Computed values

Q: What does HSE06 give for a substitutional boron impurity at the hafnium site (BHf) in m-HfO₂ (charge 0, spin 1/2, about C1 symmetry, nucleus: Hf with 7 O at 2.03 to 2.20 Å, 2.18 Å from the atom with the most spin) (remark: the isotropic part lacks core polarization)?
A: The principal ¹⁷⁷Hf hyperfine value (smallest in size) is -21.4 MHz, the principal ¹⁷⁷Hf hyperfine value (middle in size) is -22.8 MHz and the principal ¹⁷⁷Hf hyperfine value (largest in size) is -24.3 MHz.